Within r2SCAN, Cu$_{3}$RhAl$_{4}$ intermetallic (Im$\bar{3}$m) (remark: doubtful: the cell and its end members may not have kept one structure) is found to have a RhAl–CuAl mixing energy (Pm$\bar{3}$m endmembers as reference) of -54.77 meV atom⁻¹.
Within PET-OMat-S (machine-learned potential), CuRhAl$_{2}$ intermetallic (P4/mmm) (remark: doubtful: the cell and its end members may not have kept one structure) is found to have a RhAl–CuAl mixing energy (Pm$\bar{3}$m endmembers as reference) of -13.15 meV atom⁻¹.
Within PBEsol, CuRh3Al4 (Im-3m) (remark: doubtful: the cell and its end members may not have kept one structure) is found to have a RhAl–CuAl mixing energy (Pm$\bar{3}$m endmembers as reference) of 4.718 meV atom⁻¹.